Relaxed structures from a DFT study of these cases:
- C on O's site with added F near the interface of amorphous SiO2 on amorphous InGaZnO4
- C on O's site near the interface of amorphous SiO2 on amorphous InGaZnO4

They can include metastable forms and reference structures, such as a clean host or a free molecule. Learned potentials proposed many of the starting structures, and made any amorphous part.

A periodic cell (CFGa20In20O149Si35Zn20, charge +2, net moment 1 μB), relaxed in r2SCAN:
246
Lattice="11 0 0 0 11 0 0 0 26.3236" pbc="T T T"
O 6.855 4.554 0.07
Si 9.281 10.094 0.093
O 4.657 10.313 0.094
O 7.588 9.993 0.197
O 9.767 0.556 0.429
O 6.671 1.909 0.439
Zn 8.818 2.132 0.449
Zn 0.432 5.847 0.417
O 1.523 7.516 0.508
O 4.59 3.785 0.557
Ga 6.208 0.161 0.707
O 2.102 2.504 0.655
O 2.001 10.399 0.789
In 5.363 5.822 0.928
O 9.543 6.072 0.969
O 6.587 7.503 1.15
O 9.959 9.065 1.181
In 8.568 7.6 1.85
Ga 0.88 8.812 1.821
Zn 2.992 3.873 1.883
O 9.041 3.317 1.977
O 1.073 4.775 2.025
In 1.85 1.04 2.119
O 5.977 10.834 2.49
Ga 10.655 3.713 2.693
O 4.276 5.458 2.694
Zn 4.551 9.44 2.701
O 2.666 8.511 2.845
Zn 7.778 2.555 3.144
O 10.985 7.567 3.082
O 0.625 10.307 3.13
O 0.441 2.144 3.23
O 5.935 2.933 3.174
O 3.424 10.984 3.32
O 3.095 2.56 3.368
Zn 0.872 5.948 3.61
O 8.101 8.571 3.647
Zn 3.688 7.056 3.703
Ga 5.506 4.585 3.837
Zn 7.415 10.359 3.762
O 6.944 5.736 3.941
O 8.469 0.986 4.013
In 4.963 1.275 3.982
Ga 2.157 9.908 4.117
O 10.336 4.691 4.314
O 5.071 8.336 4.332
In 10.513 0.771 4.467
In 9.897 8.157 4.727
O 2.365 6.129 4.845
Zn 6.797 7.491 4.924
Ga 2.393 2.209 5.063
O 6.255 0.035 5.252
In 8.42 4.99 5.277
O 1.504 0.568 5.372
O 4.691 4.634 5.505
O 7.216 3.333 5.596
O 9.86 10.052 5.628
O 2.404 9.07 5.708
O 4.01 1.733 5.822
O 8.623 6.967 5.878
Zn 5.172 9.477 6.006
O 10.005 2.064 6.091
O 1.763 3.623 6.088
Zn 10.855 3.798 6.108
In 7.788 1.366 6.228
Ga 1.915 7.392 6.157
O 0.13 7.416 6.266
Ga 3.08 4.926 6.393
Ga 5.715 3.772 6.781
C 9.299 10.356 6.828
O 6.422 8.179 6.92
O 9.495 4.795 7.228
In 1.943 10.5 7.203
O 2.897 6.5 7.383
O 5.913 2.105 7.539
Ga 9.972 6.612 7.496
O 4.16 10.22 7.492
Ga 4.371 1.082 7.591
O 10.269 10.8 7.715
O 6.587 5.084 7.805
Ga 7.811 9.107 7.755
O 3.783 3.954 7.94
F 6.961 10.945 7.952
Zn 10.249 1.828 8.064
O 2.547 1.238 8.194
O 8.371 2.26 8.29
O 9.193 7.976 8.495
Ga 7.927 4.059 8.637
Zn 6.026 6.951 8.572
Ga 2.335 2.977 8.671
O 1.492 9.093 8.672
O 0.496 3.192 8.81
O 0.407 6.208 8.781
Zn 10.585 9.185 8.891
Ga 6.777 1.45 9.263
In 2.343 7.065 9.378
O 4.397 7.717 9.496
O 6.944 8.964 9.507
O 4.98 0.785 9.576
In 4.86 9.693 9.609
Ga 10.807 4.716 9.656
Zn 4.854 4.185 9.791
O 6.618 3.278 9.931
O 8.972 4.899 9.914
O 3.203 3.027 10.344
O 6.327 6.125 10.487
O 3.509 5.609 10.578
Zn 1.396 9.828 10.617
O 10.467 10.345 10.611
O 7.681 0.626 10.694
In 8.334 9.601 10.94
O 3.22 10.18 11.052
O 1.566 7.965 11.227
In 3.563 1.216 11.271
O 0.56 4.939 11.336
Ga 7.975 5.805 11.253
O 9.737 2.468 11.391
Ga 4.815 6.703 11.396
Zn 2.415 4.31 11.576
O 9.02 7.254 11.685
Ga 10.662 0.925 11.769
In 7.657 2.495 11.787
O 1.403 1.48 11.96
O 5.583 2.099 12.209
O 4.871 8.36 12.229
In 0.265 6.843 12.423
O 7.614 4.507 12.542
Zn 10.483 3.822 12.577
O 7.653 9.438 12.864
In 2.878 8.823 12.972
O 4.634 5.604 13.115
O 9.997 10.944 13.239
O 3.636 1.021 13.41
O 2.503 4.092 13.498
O 2.261 6.768 13.492
O 10.211 5.474 13.641
Zn 8.596 7.834 13.573
Si 5.198 1.428 13.668
O 10.477 8.324 13.701
Ga 5.851 9.117 13.664
O 6.017 0.025 13.835
Zn 7.998 0.112 13.847
O 1.43 10.086 13.767
O 8.26 2.017 13.961
In 6.125 4.299 14.021
Si 3.194 5.517 13.969
In 1.881 1.995 14.053
O 10.857 2.644 14.081
Si 10.884 9.838 14.1
O 6.817 7.737 14.51
O 4.173 9.109 14.674
O 5.431 2.553 14.767
Si 9.48 2.511 14.943
Si 9.828 5.403 15.221
O 9.089 3.989 15.488
O 3.535 5.568 15.539
O 8.79 6.621 15.56
O 10.327 10.029 15.621
O 6.463 5.334 15.68
Si 7.147 6.748 15.777
O 2.12 1.988 16.032
O 0.173 5.547 16.082
O 9.751 1.525 16.183
Si 4.091 9.657 16.223
O 5.381 10.606 16.377
O 7.908 10.758 16.469
O 2.754 10.475 16.576
Si 9.518 10.99 16.639
O 4.463 3.675 17.091
Si 3.683 5.068 17.081
Si 2.489 0.974 17.204
O 6.744 7.451 17.163
Si 6.55 0.156 17.319
O 4.282 8.444 17.253
O 6.363 1.75 17.503
Si 0.65 5.469 17.622
O 2.177 4.941 17.683
Si 4.998 2.484 18.019
O 4.569 6.055 18.016
Si 5.339 7.466 17.988
O 3.816 1.381 18.061
O 9.967 10.73 18.149
O 0.576 6.976 18.224
O 1.293 0.914 18.285
O 10.624 4.518 18.44
O 6.532 10.453 18.774
Si 10.909 0.703 19.056
O 10.048 2.061 19.238
O 5.35 3.075 19.488
O 5.786 8.016 19.452
O 2.578 8.091 19.585
Si 10.327 3.569 19.717
Si 1.122 7.382 19.683
Si 5.885 9.569 19.96
O 4.342 9.935 20.318
O 3.097 4.045 20.431
O 0.132 8.411 20.444
O 0.191 0.046 20.492
O 1.274 6.029 20.546
O 9.079 4.129 20.614
O 0.63 3.503 20.662
Si 4.668 3.859 20.707
Si 3.296 8.824 20.846
O 5.256 5.36 20.908
Si 1.731 4.584 21.074
Si 0.565 9.72 21.314
O 6.713 9.789 21.318
O 2.143 9.601 21.671
O 3.978 7.655 21.758
O 4.873 3.024 22.078
Si 4.966 6.423 22.089
Si 8.764 3.992 22.194
O 7.475 3.067 22.463
O 6.406 7.018 22.471
O 1.871 4.734 22.676
O 10.803 9.78 22.721
Si 6.73 10.403 22.826
O 6.049 0.865 22.907
O 10.103 3.438 22.914
O 8.841 8.056 22.852
Si 6.07 2.463 22.997
O 8.483 5.427 22.951
Si 7.808 6.886 23.212
O 8.311 10.631 23.158
O 4.328 5.582 23.355
Si 9.404 9.477 23.417
Si 2.882 5.042 23.879
O 6.031 9.431 23.893
O 5.787 2.934 24.532
Si 10.501 3.448 24.479
O 2.938 3.656 24.738
O 0.665 2.361 24.756
O 2.307 6.29 24.774
O 7.547 6.902 24.834
O 2.791 9.066 25.046
O 9.667 9.404 25.007
O 2.894 0.884 25.091
O 10.818 4.936 25.098
O 9.053 3.176 25.214
Si 2.175 2.35 25.358
In 8.66 5.256 25.634
In 6.156 8.438 25.62
Si 2.723 7.563 25.691
Si 3.077 10.453 25.871
Si 5.913 3.235 26.106
O 4.274 7.285 26.177

A periodic cell (CFGa20In20O149Si35Zn20, charge +2, net moment 1 μB), relaxed in r2SCAN:
246
Lattice="11 0 0 0 11 0 0 0 26.3236" pbc="T T T"
O 4.736 10.2 0.132
O 7.654 9.88 0.241
Si 9.349 9.999 0.164
O 6.752 1.825 0.377
Zn 8.88 2.07 0.507
Zn 0.435 5.56 0.506
O 1.551 7.268 0.492
O 9.785 0.456 0.57
O 2.188 2.549 0.648
O 4.687 3.688 0.558
Ga 6.295 0.093 0.696
O 9.54 5.972 0.823
In 5.417 5.723 0.881
O 2.093 10.433 0.856
O 6.614 7.406 1.145
O 10.032 8.928 1.237
Zn 3.024 3.868 1.934
In 8.584 7.404 1.873
Ga 0.757 8.295 1.868
In 2.019 1.064 2.099
O 9.051 3.183 2.096
O 1.056 4.614 2.189
O 6.011 10.838 2.486
O 4.26 5.369 2.644
Zn 4.631 9.402 2.706
Ga 10.691 3.475 2.811
O 2.34 8.376 2.901
O 10.74 7.13 3.002
O 0.403 1.805 3.157
O 5.945 2.812 3.172
Zn 7.792 2.425 3.273
O 3.373 10.813 3.345
O 3.102 2.469 3.436
O 8.115 8.533 3.621
Zn 3.556 6.954 3.657
Ga 5.523 4.494 3.772
O 6.996 5.614 3.83
Zn 7.378 10.291 3.819
Zn 0.754 5.726 3.927
In 4.971 1.158 4.004
O 0.205 9.781 3.957
O 5.039 8.149 4.136
O 8.484 0.878 4.239
Ga 2.07 9.768 4.194
O 10.368 4.322 4.495
In 9.952 8.168 4.646
In 10.565 0.66 4.663
Zn 6.79 7.384 4.795
O 2.355 6.11 4.948
Ga 2.519 2.138 5.199
In 8.43 4.898 5.238
O 6.083 10.78 5.229
O 1.641 0.505 5.441
O 4.716 4.558 5.423
O 7.21 3.225 5.591
O 2.744 9.004 5.718
O 8.623 6.911 5.769
O 4.219 1.815 5.898
Zn 4.952 9.274 5.937
O 0.176 7.181 6.042
O 9.396 9.89 6.136
O 1.806 3.54 6.184
Ga 3.115 4.915 6.295
In 7.911 1.42 6.38
O 10.094 1.722 6.396
Ga 1.959 7.474 6.43
Zn 10.854 3.525 6.51
Ga 5.604 3.555 6.748
C 8.348 10.124 6.706
O 6.163 7.871 6.838
O 9.389 4.707 7.2
In 2.104 10.449 7.322
O 3.172 6.418 7.401
Ga 9.998 6.499 7.356
O 6.116 1.843 7.607
O 4.269 10.133 7.625
Ga 4.505 0.966 7.683
O 6.473 4.952 7.701
O 3.92 3.896 7.873
Ga 7.502 8.597 7.894
O 1.475 8.515 8.043
Zn 5.273 6.603 8.123
O 2.751 1.279 8.171
O 9.191 7.887 8.314
O 8.45 2.258 8.435
Zn 10.582 9.173 8.427
Zn 10.275 1.417 8.49
Ga 2.37 3.004 8.55
Ga 7.898 4.091 8.603
O 0.42 6.024 8.599
O 0.475 10.867 8.578
O 0.501 3.172 8.721
F 8.914 10.598 8.68
In 2.232 6.986 9.401
Ga 6.767 1.568 9.455
O 4.289 7.691 9.484
O 6.861 9.164 9.513
Ga 10.759 4.648 9.643
O 5.023 0.752 9.707
In 4.797 9.637 9.825
O 6.605 3.372 9.939
Zn 4.858 4.243 9.87
O 8.933 4.961 9.871
O 3.159 3.086 10.278
Zn 1.075 9.974 10.42
O 6.238 6.102 10.468
O 3.444 5.62 10.577
In 8.357 9.857 10.849
O 7.61 0.822 10.891
O 2.942 10.229 10.906
O 1.359 8.091 11.033
O 10.346 10.525 10.99
In 3.314 1.244 11.161
Ga 7.914 5.896 11.199
O 0.526 5.049 11.277
Ga 4.77 6.776 11.334
O 9.771 2.619 11.437
Zn 2.338 4.319 11.547
O 8.993 7.321 11.628
In 7.725 2.711 11.886
Ga 10.617 1.072 12.013
O 1.351 1.704 12.027
O 4.809 8.561 12.03
O 5.657 2.522 12.344
In 0.133 6.991 12.334
Zn 10.53 3.965 12.631
O 7.629 4.699 12.591
In 2.772 8.97 12.85
O 7.603 9.572 12.768
O 4.571 5.788 13.078
O 3.63 1.156 13.238
O 2.201 6.932 13.375
O 9.94 0.141 13.519
O 2.452 4.246 13.471
Zn 8.522 7.967 13.476
Ga 5.815 9.265 13.529
Si 5.16 1.602 13.622
O 5.978 0.193 13.72
O 10.258 5.592 13.657
O 10.401 8.461 13.681
O 1.374 10.2 13.737
Zn 7.944 0.236 13.856
In 5.991 4.333 13.928
Si 3.128 5.691 13.913
O 8.225 2.168 14.028
In 1.923 2.164 14.077
O 10.851 2.735 14.107
Si 10.854 9.932 14.182
O 6.722 7.83 14.37
O 4.141 9.242 14.532
O 5.219 2.636 14.83
Si 9.481 2.611 14.994
Si 9.795 5.538 15.214
O 9.131 4.099 15.541
O 3.448 5.695 15.491
O 8.699 6.727 15.456
O 6.382 5.414 15.557
Si 7.053 6.835 15.638
O 10.43 10.051 15.752
O 2.086 2.125 16.052
O 0.1 5.756 16.121
Si 4.084 9.747 16.103
O 9.759 1.591 16.211
O 5.43 10.611 16.298
O 2.777 10.614 16.448
O 7.94 10.807 16.444
Si 9.548 0.05 16.67
Si 3.631 5.163 17.026
O 6.654 7.55 17.023
O 4.434 3.784 17.073
O 4.193 8.52 17.131
Si 2.493 1.062 17.17
Si 6.562 0.212 17.26
O 6.36 1.811 17.382
O 2.132 5.004 17.638
Si 0.62 5.574 17.632
Si 5.016 2.562 17.93
Si 5.271 7.571 17.88
O 3.834 1.455 18.008
O 4.505 6.162 17.959
O 9.941 10.801 18.203
O 1.312 0.923 18.264
O 0.606 7.056 18.292
O 10.61 4.601 18.452
O 6.524 10.566 18.746
Si 10.944 0.738 19.077
O 10.101 2.109 19.265
O 5.754 8.117 19.334
O 5.436 3.11 19.403
O 2.643 8.176 19.618
Si 10.363 3.626 19.716
Si 1.206 7.43 19.731
Si 5.917 9.636 19.919
O 3.161 3.989 20.346
O 4.401 10.014 20.375
O 0.266 0.066 20.504
O 0.211 8.422 20.534
O 0.68 3.559 20.635
Si 4.737 3.858 20.631
O 1.429 6.062 20.555
O 9.134 4.166 20.658
O 5.265 5.381 20.836
Si 3.371 8.882 20.889
Si 1.834 4.583 21.024
O 6.792 9.755 21.271
Si 0.636 9.757 21.363
O 2.214 9.637 21.735
O 4.085 7.696 21.765
O 4.974 3.021 22
Si 5.048 6.428 22.043
Si 8.847 3.95 22.23
O 6.534 6.963 22.364
O 7.555 3.032 22.486
O 2.007 4.664 22.624
O 6.104 0.819 22.832
O 10.855 9.826 22.762
Si 6.775 10.348 22.795
Si 6.127 2.416 22.946
O 10.181 3.361 22.928
O 8.952 8.012 22.891
O 8.573 5.374 23.057
Si 7.875 6.867 23.207
O 8.344 10.568 23.192
O 4.444 5.57 23.318
Si 9.474 9.453 23.459
Si 2.991 5.019 23.829
O 6.062 9.381 23.866
O 5.809 2.845 24.487
Si 10.616 3.327 24.487
O 0.803 2.256 24.732
O 3.041 3.647 24.721
O 2.385 6.287 24.656
O 7.543 6.878 24.809
O 10.953 4.809 25.092
O 2.783 9.022 25.143
O 9.749 9.376 25.052
O 3.047 0.862 25.151
O 9.181 3.05 25.243
Si 2.306 2.331 25.354
In 8.713 5.167 25.478
In 6.183 8.383 25.614
Si 2.749 7.476 25.683
Si 3.142 10.415 25.933
Si 5.985 3.151 26.055
O 4.298 7.209 26.184
O 6.926 4.476 26.296

A periodic cell (CFGa20In20O149Si35Zn20, charge +3), relaxed in r2SCAN:
246
Lattice="11 0 0 0 11 0 0 0 26.3236" pbc="T T T"
O 6.893 4.451 0.005
O 7.492 9.861 0.169
Si 9.163 10.101 0.243
O 6.611 1.841 0.374
O 4.56 10.229 0.417
Zn 0.522 5.753 0.455
O 4.604 3.77 0.573
O 1.583 7.45 0.568
Ga 6.192 0.112 0.695
Zn 8.71 2.174 0.706
O 2.111 2.513 0.719
O 1.859 10.402 0.823
In 5.453 5.764 0.897
O 9.634 5.956 0.945
O 10.011 8.959 1.031
O 9.164 0.39 1.248
O 6.668 7.427 1.198
Zn 2.998 3.932 1.93
In 8.711 7.463 1.869
Ga 0.914 8.79 1.863
O 9.081 3.384 2.141
In 1.822 1.057 2.186
O 1.14 4.815 2.157
Zn 4.587 9.481 2.547
O 6.18 10.97 2.556
O 4.345 5.492 2.67
Ga 10.726 3.745 2.812
O 2.647 8.559 2.834
Zn 8.133 10.744 2.986
O 6.116 3.095 3.066
O 10.896 7.588 3.096
O 3.511 0.009 3.202
O 0.409 2.106 3.279
O 0.677 10.291 3.259
O 3.126 2.596 3.408
O 8.263 8.84 3.413
Zn 7.958 2.816 3.549
In 4.984 1.475 3.587
Zn 3.602 7.054 3.587
O 7.193 5.832 3.735
Ga 5.691 4.735 3.755
Zn 0.855 6.051 3.784
O 5.071 8.341 4.159
Ga 2.295 9.955 4.171
O 8.587 1.095 4.325
Zn 6.846 7.686 4.309
O 10.391 4.752 4.414
In 10.753 0.734 4.708
In 9.92 8.43 4.761
O 2.424 6.268 4.924
Ga 2.724 2.196 5.229
O 1.841 0.556 5.426
O 4.922 4.709 5.417
In 8.507 5.354 5.409
O 7.514 3.524 5.457
O 4.505 1.732 5.638
O 6.738 10.576 5.553
O 2.647 9.037 5.718
O 8.267 7.415 5.776
O 10.062 10.124 5.865
O 2.042 3.668 6.13
Zn 0.093 3.975 6.149
O 0.093 7.197 6.087
Zn 4.61 8.654 6.086
Ga 3.274 5.098 6.229
O 10.441 2.146 6.263
C 7.21 9.857 6.291
In 8.364 1.81 6.388
Ga 1.839 7.567 6.48
Ga 5.86 3.747 6.734
O 5.854 7.574 7.09
O 9.664 5.019 7.201
O 4.423 10.19 7.324
O 6.416 2.031 7.363
O 2.991 6.49 7.429
In 2.241 10.588 7.441
Ga 4.82 1.033 7.479
Ga 7.505 8.188 7.619
O 6.848 5.019 7.71
Ga 10.277 6.725 7.699
O 4.213 4.184 7.818
Zn 10.186 9.878 7.801
F 8.233 0.079 7.852
O 3.07 1.526 7.945
O 1.493 8.666 8.14
O 9.279 8.185 8.21
Zn 10.77 1.914 8.274
O 0.463 0.16 8.395
O 8.849 2.426 8.409
Zn 5.356 6.234 8.49
Ga 2.781 3.228 8.558
Ga 8.095 4.1 8.706
O 0.92 3.42 8.834
O 0.464 6.259 8.995
O 5.458 0.641 9.312
Ga 7.216 1.342 9.275
O 7.004 8.925 9.312
In 4.975 9.583 9.396
In 2.349 7.12 9.475
O 4.425 7.618 9.604
Ga 10.91 4.683 9.766
O 6.937 3.141 9.917
O 9.064 5.029 9.949
O 2.963 10.294 9.941
Zn 1.051 9.678 10.055
O 3.443 3.022 10.35
O 6.127 5.749 10.63
O 10.316 10.227 10.636
Zn 5.266 3.775 10.654
O 3.287 5.676 10.682
O 7.92 0.588 10.818
In 8.384 9.421 10.811
In 3.122 1.05 10.922
Ga 7.91 5.762 11.298
O 1.519 8.148 11.282
O 9.871 2.537 11.364
O 0.584 4.94 11.435
Ga 4.676 6.683 11.427
Ga 10.517 0.811 11.627
Zn 2.428 4.234 11.579
O 8.912 7.26 11.657
O 1.271 1.391 11.858
In 7.853 2.523 11.861
O 5.724 2.385 12.152
O 4.641 8.407 12.21
In 0.19 6.867 12.374
O 7.634 4.514 12.624
Zn 10.636 3.793 12.7
O 7.533 9.379 12.731
O 3.626 1.024 12.961
O 4.534 5.542 13.12
In 2.685 8.708 13.132
O 9.93 10.978 13.233
Si 5.131 1.485 13.422
O 2.421 3.995 13.494
O 2.14 6.686 13.513
O 5.942 0.083 13.615
Zn 7.931 0.093 13.614
Zn 8.524 7.877 13.582
Ga 5.743 9.152 13.578
O 10.214 5.487 13.654
O 10.437 8.37 13.656
O 1.374 10.188 13.844
In 1.844 1.766 13.957
O 8.223 1.987 13.986
In 6.058 4.229 14.035
Si 3.09 5.425 13.974
O 10.854 2.561 14.148
Si 10.803 9.886 14.105
O 6.693 7.785 14.487
O 5.173 2.504 14.644
O 4.095 9.169 14.663
Si 9.45 2.479 14.976
Si 9.762 5.414 15.211
O 9.05 3.979 15.459
O 3.434 5.545 15.535
O 8.687 6.634 15.454
O 6.375 5.34 15.639
O 10.236 10.033 15.619
Si 7.046 6.764 15.724
O 2.238 1.916 15.895
O 9.666 1.52 16.243
O 0.045 5.583 16.155
Si 4.058 9.661 16.237
O 5.359 10.599 16.349
O 2.717 10.446 16.641
O 7.863 10.713 16.591
Si 9.46 10.976 16.685
O 4.41 3.674 17.06
Si 3.607 5.056 17.077
O 6.689 7.421 17.146
Si 2.483 0.986 17.167
O 4.239 8.421 17.231
Si 6.487 0.156 17.349
O 6.314 1.759 17.485
O 2.104 4.926 17.685
Si 0.574 5.452 17.673
Si 4.957 2.502 18.005
O 4.502 6.04 18.011
Si 5.287 7.444 17.977
O 3.779 1.396 18.07
O 1.227 1.058 18.174
O 9.995 10.706 18.171
O 0.503 6.94 18.32
O 10.601 4.457 18.505
O 6.391 10.493 18.824
Si 10.936 0.703 19.048
O 10.026 2.01 19.349
O 5.726 8.008 19.436
O 5.32 3.133 19.457
O 2.521 7.98 19.708
Si 10.343 3.52 19.797
Si 1.03 7.341 19.784
Si 5.778 9.551 19.977
O 4.233 9.888 20.348
O 0.377 0.018 20.431
O 3.111 4.209 20.408
O 0.063 8.408 20.528
O 0.672 3.444 20.717
Si 4.67 3.929 20.683
O 9.119 4.107 20.716
O 1.108 5.999 20.674
Si 3.256 8.747 20.936
O 5.347 5.383 20.957
Si 1.721 4.584 21.117
Si 0.563 9.721 21.353
O 6.587 9.709 21.362
O 4.043 7.637 21.843
O 2.105 9.48 21.805
O 4.831 3.056 22.038
Si 5.047 6.415 22.162
Si 8.784 3.975 22.284
O 7.43 3.141 22.55
O 6.492 7.016 22.583
O 1.928 4.686 22.715
O 10.741 9.932 22.715
O 5.961 0.88 22.822
Si 6.625 10.407 22.83
Si 6.007 2.474 22.966
O 10.066 3.32 23.029
O 8.613 5.449 23.046
O 8.205 10.691 23.093
O 8.895 8.154 23.191
Si 7.898 6.897 23.334
O 4.389 5.556 23.415
Si 9.383 9.691 23.5
Si 2.933 5.005 23.913
O 5.962 9.523 24.008
O 5.681 2.886 24.509
Si 10.547 3.279 24.57
O 0.737 2.207 24.798
O 2.957 3.622 24.785
O 2.344 6.252 24.809
O 7.58 6.814 24.941
O 2.818 9.041 25.144
O 9.708 10.061 25.062
O 3.003 0.853 25.233
O 10.883 4.773 25.163
Si 2.235 2.311 25.426
O 9.153 2.964 25.383
In 8.734 5.121 25.64
In 6.185 8.323 25.612
Si 2.762 7.514 25.738
Si 3.036 10.41 26.001
Si 5.879 3.183 26.067
O 4.33 7.241 26.188

A periodic cell (CFGa20In20O149Si35Zn20, charge +3), relaxed in r2SCAN:
246
Lattice="11 0 0 0 11 0 0 0 26.3236" pbc="T T T"
O 7.475 9.792 0.142
Si 9.145 10.02 0.234
O 4.61 10.148 0.231
O 6.607 1.784 0.355
Zn 0.431 5.688 0.532
O 1.544 7.364 0.514
O 4.597 3.686 0.553
Ga 6.175 0.053 0.67
Zn 8.686 2.107 0.703
O 2.129 2.424 0.713
O 1.914 10.321 0.784
In 5.378 5.707 0.854
O 9.519 5.855 0.966
O 9.958 8.848 1.013
O 6.498 7.431 1.203
O 9.146 0.306 1.25
In 8.548 7.397 1.773
Ga 0.948 8.662 1.838
Zn 2.955 3.84 1.921
In 1.822 0.938 2.164
O 9.014 3.209 2.236
O 1.058 4.667 2.173
O 6.168 10.844 2.525
O 4.276 5.364 2.636
Zn 4.721 9.307 2.675
O 2.764 8.434 2.779
Ga 10.68 3.571 2.852
Zn 8.146 10.589 2.921
O 6.077 2.936 3.101
O 0.023 7.451 3.056
O 0.73 10.168 3.172
O 3.558 10.88 3.19
O 0.385 1.937 3.29
O 3.083 2.501 3.424
O 8.266 8.696 3.374
In 4.934 1.357 3.649
Zn 7.898 2.559 3.615
Zn 3.615 6.926 3.643
Ga 5.6 4.596 3.728
O 7.087 5.676 3.752
Zn 0.807 5.862 3.839
Ga 2.322 9.8 4.095
O 5.091 8.145 4.321
O 8.554 0.834 4.397
O 10.382 4.501 4.494
Zn 6.905 7.546 4.536
In 10.732 0.57 4.72
In 9.951 8.228 4.674
O 2.409 6.095 4.925
Ga 2.669 2.149 5.231
In 8.437 5.086 5.325
O 6.128 10.667 5.346
O 1.851 0.48 5.357
O 4.849 4.563 5.409
C 6.904 9.837 5.384
O 7.413 3.233 5.543
O 4.447 1.767 5.742
O 8.466 7.117 5.657
O 2.669 8.919 5.662
O 10.476 9.827 5.821
O 0.107 6.956 6.039
O 1.968 3.551 6.264
Zn 10.965 3.71 6.304
Ga 3.262 4.991 6.281
Zn 4.601 8.55 6.293
O 10.337 1.859 6.385
Ga 1.832 7.423 6.408
In 8.252 1.519 6.489
Ga 5.728 3.506 6.705
O 9.478 4.791 7.221
O 6.195 7.839 7.171
In 2.11 10.45 7.258
O 3.168 6.507 7.351
O 6.28 1.758 7.524
F 8.107 10.486 7.46
Ga 4.621 0.89 7.597
O 6.671 4.877 7.648
Ga 10.121 6.531 7.562
O 4.277 10.063 7.558
Zn 10.493 9.447 7.724
O 4.089 3.913 7.85
O 2.849 1.311 7.965
O 1.441 8.544 8.005
Ga 7.566 8.679 8.004
O 9.272 8.044 8.242
Ga 2.478 3.032 8.416
Zn 10.529 1.615 8.476
O 8.623 2.232 8.489
Zn 5.702 6.494 8.515
O 0.443 10.934 8.51
Ga 8.02 4.047 8.639
O 0.499 6.051 8.735
O 0.639 3.234 8.774
Ga 6.817 1.486 9.438
In 2.324 7.023 9.375
O 4.354 7.677 9.536
O 5.06 0.722 9.592
Ga 10.845 4.633 9.725
O 6.967 9.197 9.651
O 6.672 3.31 9.899
Zn 4.878 4.09 9.886
O 9.009 5.003 9.882
In 4.848 9.626 9.861
O 3.178 3.029 10.209
Zn 0.98 9.812 10.198
O 6.301 6.13 10.447
O 3.519 5.558 10.54
O 2.899 10.191 10.777
O 7.673 0.739 10.861
O 10.322 10.509 10.87
O 1.4 8.064 11.042
In 3.185 1.188 11.086
In 8.412 9.723 11.076
Ga 7.969 5.883 11.236
O 9.775 2.626 11.42
O 0.573 5.026 11.358
Ga 4.779 6.748 11.362
Zn 2.396 4.282 11.521
O 8.972 7.363 11.671
Ga 10.594 1.032 11.928
In 7.74 2.636 11.895
O 1.305 1.717 11.993
O 4.813 8.561 12.036
O 5.67 2.504 12.296
In 0.177 6.974 12.365
O 7.619 4.658 12.566
Zn 10.555 3.934 12.662
In 2.744 8.982 12.803
O 7.634 9.532 12.976
O 3.6 1.135 13.138
O 4.584 5.76 13.067
O 9.917 0.123 13.439
O 2.474 4.215 13.449
O 2.219 6.915 13.359
Si 5.124 1.573 13.549
Zn 8.539 7.896 13.611
Ga 5.784 9.23 13.579
O 5.941 0.171 13.668
O 10.232 5.591 13.663
O 10.432 8.46 13.675
O 1.371 10.236 13.72
In 5.99 4.281 13.925
Si 3.132 5.666 13.901
Zn 7.901 0.219 14.023
O 8.212 2.148 14.046
In 1.913 2.121 14.055
O 10.846 2.728 14.137
Si 10.846 9.953 14.15
O 6.604 7.716 14.359
O 4.087 9.236 14.527
O 5.157 2.592 14.771
Si 9.469 2.61 15.006
Si 9.762 5.53 15.219
O 8.644 6.722 15.415
O 9.097 4.096 15.538
O 3.433 5.684 15.48
O 6.386 5.314 15.583
Si 6.981 6.769 15.637
O 10.38 10.078 15.711
O 2.082 2.1 16.026
Si 4.038 9.728 16.104
O 9.733 1.6 16.232
O 0.033 5.769 16.157
O 5.394 10.592 16.273
O 7.898 10.83 16.41
O 2.738 10.593 16.475
Si 9.516 0.055 16.669
O 4.375 3.755 17.04
Si 3.581 5.139 17.016
O 6.606 7.493 17.02
O 4.159 8.496 17.126
Si 2.454 1.054 17.172
Si 6.506 0.206 17.252
O 6.3 1.801 17.395
O 2.08 4.992 17.62
Si 0.567 5.556 17.662
Si 4.958 2.564 17.94
Si 5.223 7.535 17.878
O 3.782 1.451 18.033
O 4.456 6.127 17.959
O 1.244 0.946 18.236
O 9.895 10.791 18.199
O 0.545 7.025 18.344
O 10.581 4.564 18.489
O 6.47 10.533 18.724
Si 10.897 0.734 19.078
O 10.036 2.09 19.302
O 5.708 8.083 19.326
O 5.373 3.171 19.392
O 2.586 8.069 19.693
Si 10.338 3.598 19.764
Si 1.113 7.395 19.797
Si 5.839 9.607 19.894
O 3.136 4.154 20.34
O 4.313 9.973 20.327
O 0.256 0.061 20.492
Si 4.703 3.936 20.629
O 0.137 8.431 20.565
O 0.676 3.493 20.657
O 9.139 4.168 20.732
O 1.239 6.039 20.662
O 5.316 5.418 20.909
Si 3.324 8.839 20.917
Si 1.771 4.58 21.064
O 6.683 9.721 21.262
Si 0.596 9.763 21.377
O 4.088 7.706 21.825
O 2.169 9.605 21.759
O 4.885 3.06 21.982
Si 5.043 6.436 22.131
Si 8.806 3.985 22.297
O 7.461 3.137 22.541
O 6.51 6.983 22.555
O 6.017 0.862 22.747
O 1.959 4.598 22.663
O 10.815 9.883 22.775
Si 6.69 10.389 22.751
Si 6.037 2.453 22.924
O 10.082 3.32 23.039
O 8.268 10.673 23.039
O 8.608 5.434 23.123
O 8.914 8.13 23.205
O 4.375 5.558 23.37
Si 7.884 6.903 23.362
Si 9.42 9.666 23.502
Si 2.929 4.967 23.871
O 6.022 9.477 23.899
O 5.686 2.829 24.473
Si 10.545 3.247 24.587
O 2.284 6.217 24.711
O 0.737 2.18 24.802
O 2.954 3.598 24.777
O 7.532 6.836 24.964
O 2.778 8.98 25.076
O 9.711 10.047 25.066
O 2.992 0.807 25.179
O 10.861 4.739 25.195
Si 2.244 2.268 25.41
O 9.149 2.91 25.391
In 8.694 5.082 25.58
In 6.064 8.338 25.572
Si 2.705 7.451 25.663
Si 3.051 10.35 25.925
Si 5.873 3.123 26.037
O 4.27 7.156 26.1
O 6.862 4.415 26.295
